Simulation summary

wurtzite aluminium nitride, B_Al–Mg_Al complex, charge +1, spin 1, about Cs symmetry, nucleus: Al with 4 N at 1.87 to 1.91 Å, 5.88 Å from the atom with the most spin, mean of 2 alike by DFT-HSE06 (remark: the isotropic part lacks core polarization) => isotropic hyperfine parameter a for ²⁷Al -12.7 MHz, ²⁷Al anisotropic hyperfine constant b (A∥ = a + 2b) 0.48 MHz
α-Al2O3 (space group R-3c), Ca on Al's site next to a vacancy of Al, charge -3, spin 1/2, about C1 symmetry, nucleus: Al with 6 O at 1.83 to 1.97 Å, part of the defect, 3.7 Å from the atom with the most spin by PBEsol on HSE06 geometries (remark: the isotropic part lacks core polarization) => isotropic hyperfine parameter a for ²⁷Al -0.12 MHz, ²⁷Al anisotropic hyperfine constant b (A∥ = a + 2b) 0.29 MHz